Computed values

Compound	Symmetry	System	Theory	Result
Cs2MgFeC6N6	Fm-3m	B_C, substituted fraction x = 1/12	MS-B86bl	cell spin magnetic moment 1 μ_B; highest spin moment of any atom 0.877 μ_B
Ti2ZrMoC4	R3m	Lu substituting for Zr, 1 in 4	r2SCAN+SOC	substitution energy 0.74 eV